1. nickel(II) selenite (NiSeO3) (space group Pnma): r²SCAN (remark: not the ground state; doubtful) electron effective mass m* 2.19 m_e
2. InNi3Pd3Sn (space group Pm), +1% (010) biaxial strain: r²SCAN maximum distance from In to its first-shell neighbors 2.884 Å, strain component in the direction normal to (010) -0.860 %